Calculated properties

We ran TASK on an O vacancy with added N near the interface of amorphous HfO2 on amorphous In2O3 (1.0 Å into the amorphous HfO2 from interface 1) (remark: one site in one model; includes a wider rearrangement of the stack; the same calculation in HSE06 missed its lab check) and found that its +4/+2 CTL referenced to the VBM of amorphous In$_2$O$_3$ is 1.30 eV and its +2/-1 CTL referenced to the VBM of amorphous In$_2$O$_3$ is 0.91 eV.